Computed values

We ran B2GP-PLYP-D3(BJ)//ωB97X-D3(BJ) on the gas-phase dissociative ionization e⁻ + As(SiMe3)Cl2 → As(SiMe3)Cl⁺ (rearranged) + Cl + 2 e⁻ (remark: not checked against measurements) and found that its thermochemical threshold energy at 0 K is 10.96 eV.
We ran PBE0-D3(BJ)//ωB97X-D3(BJ) on the reaction P(O)H2(g) + e⁻ → PH2(g) + O⁻(g) (remark: not checked against measurements) and found that its thermochemical threshold energy at 0 K is 3.22 eV.